Computed values

According to HSE12s, Ni2ZrGe2 [I4/mmm, #139] has a theoretical band gap of 0.00 eV.